DFT results

According to DFT (LDA), the (110) face of orthorhombic disilicon dinitride oxide in Cmc21 (slab thickness = 4.7 Å) has a surface energy of 2.1 J/m2. According to PET-OMAD-S (machine-learned potential), S substituting for Cl in Ca2AsCl in P3m1 (1 in 9) has a substitutional energy of 1.2 eV. According to DFT-PBEsol, the neutral gallium vacancy (VGa) (next to 4 P) in orthorhombic Ga2AlP2As in Imm2 (30 atoms per supercell, pure elements as reference) has a defect formation energy of 4.4 eV. According to PBE+D3(BJ), half-Heusler lithium zinc phosphide has a calculated min. direct gap of 1.512 eV. According to DFT-PBEsol, the (001) surface of β-tin Si in I41/amd (12.4 Å film) (remark: doubtful) has a density of electronic states g(E) within roughly 0.2 eV on either side of the Fermi level of 0.419 states/eV per atom. According to DFT (LDA), trigonal PbTiCl3I3 in P3 has a calculated min. direct gap of 1.211 eV. At the PET-OMAD-S (machine-learned potential) level, monoclinic Pd2PtCo3O6 in C2/m shows a mixing energy relative to PdCoO2 and PtCoO2 in the R-3m structure of 0.969 meV/atom. According to PET-OMat-S+D3(BJ) (machine-learned potential), rhombohedral ordered Ga0.5Al0.375In0.125N in R-3m has a formation energy from the elements of -0.5 eV atom⁻¹. At the DFT-PBE level, the neutral gallium vacancy (VGa) (site 1 of 2) in trigonal GaAl2As3 in P3m1 (36-atom simulation cell) (remark: doubtful) shows a total magnetization of the cell of 0.375 μ_B and a largest single-site spin moment (m_max) of 0.099 μ_B. At the DFT (LDA) level, the (010) face of orthorhombic ordered Zr0.5Ti0.5Si2 in Amm2 (slab thickness = 3.6 Å) shows a density of electronic states g(E) within roughly 0.2 eV on either side of the Fermi level of 1.005 states/eV per atom. According to WC, the (11-20) surface of GeSiCSn in R3m (5.6 Å film) has a work function Φ of 4.8 eV. At the DFT-PBEsol level, the (11-20) surface of In5P4Sb in R3m (6.4 Å film) shows a VBM depth below vacuum of 5.1 eV.